DFT results

ScAg$_{3}$Al$_{2}$ in P6$_{3}$/mmc by DFT-r2SCAN → bulk resistivity times mean free path along the axis where the product is largest 18.4 ×10⁻¹⁶ Ω m²